1. V_O near the SiO2/Si0.75Ge0.25(110) interface, Si0.75Ge0.25 strained to Si, interface 2, depth 4.7 Å into a-SiO2, 2 silicon neighbors: TASK (remark: one site in one model; shallow levels aren't counted) q (E_VBM ≤ EF ≤ E_CBM, Si0.75Ge0.25) 0.00 e
2. Si dangling bond (backed by one Ge, one O and one Si) with added SH near the interface of HfO2/SiO2 on Si0.75Ge0.25(001) strained to Si, d = 0.6 Å into Si0.75Ge0.25, measured from interface 1 (SiO2 on the upper (001) face of Si0.75Ge0.25): HISS (remark: one site in one model; shallow levels aren't counted; a lower structure may be missing) q (E_VBM ≤ EF ≤ E_CBM, Si0.75Ge0.25) 0.00 e